Calculated properties

Crystal; Space group; Case; Method; Remark; Result
intermetallic La3YPt8; Cm, no. 8; -; HSE06; doubtful: the average over energy may be far from the value at the Fermi level itself, and can even change the other way; density of states within about 0.4 eV of the Fermi level 0.359 states/eV per atom
intermetallic AuCu4Mg4; I4/mmm, no. 139; -; WC; -; density of states within about 0.4 eV of the Fermi level 0.303 states/eV per atom
intermetallic Au3Ag2Zn2; C2/m, no. 12; Zn-site Cu (Cu_{Zn}), 1 in every 8 substituted; GGA-PBEsol; -; density of states within about 0.4 eV of the Fermi level 0.259 states/eV per atom
Sc2NiGa; P4/mmm; neutral Ni-on-Ga antisite, 32-atom cell; LDA; -; density of states within about 0.4 eV of the Fermi level 0.693 states/eV per atom
Hf6GeAs2; P31m, no. 157; Hf-site Nb (Nb_{Hf}) (12-fold site), 1 in every 18 substituted; rev-vdW-DF2; -; density of states within about 0.4 eV of the Fermi level 0.542 states/eV per atom
Ba3Sr3Mg3Zn2HgN3; Pmmm, no. 47; -; HSE06; -; "density of states within about 0.4 eV of the Fermi level 0.566 states/eV per atom; highest zone-centre vibration of the computed cell 557.3 cm⁻¹"
Sc2AsO; R-3m, no. 166; -; LDA; -; density of states within about 0.4 eV of the Fermi level 0.394 states/eV per atom
SrCa2YSe4; P2/m; neutral Sr interstitial, 32-atom cell; r2SCAN+rVV10; -; density of states within about 0.4 eV of the Fermi level 0.315 states/eV per atom
Mg2Pt9Sb; P4/mmm; neutral Pt vacancy (site 2 of 4), 24-atom cell; optB86b-vdW; -; density of states within about 0.4 eV of the Fermi level 0.615 states/eV per atom
yttrium indium telluride (Y10In3Te3); P-62m, no. 189; -; HSE06; -; density of states within about 0.4 eV of the Fermi level 0.570 states/eV per atom
Zr3Ag; Pm-3n; Pd substituting for Ag, 25% Pd; GGA-PBEsol; -; density of states within about 0.4 eV of the Fermi level 1.143 states/eV per atom
intermetallic Zr3RuRh2; P4/mmm, no. 123; neutral Rh antisite on the Ru site (Rh_{Ru}), 24-atom supercell; HLE17; -; density of states within about 0.4 eV of the Fermi level 0.927 states/eV per atom
HfMo2N3; P6322; neutral Mo vacancy (site 2 of 2), 36-atom cell; r²SCAN; -; density of states within about 0.4 eV of the Fermi level 0.373 states/eV per atom
Sr2AgCu3P4; C222; Au substituting for Cu (5-fold site), 1 in 9; r2SCAN+rVV10; -; density of states within about 0.4 eV of the Fermi level 0.328 states/eV per atom
calcium cobalt platinum nitride (Ca2CoPtN); P4/mmm, no. 123; neutral N vacancy (V_{N}), 30-atom supercell; r²SCAN; doubtful: the cells may be in different spin or electronic states, so their differences needn't come from the stated change; density of states within about 0.4 eV of the Fermi level 0.376 states/eV per atom
LaYBiTe; R3m; P substituting for Te, 1 in 7; r²SCAN; -; density of states within about 0.4 eV of the Fermi level 0.413 states/eV per atom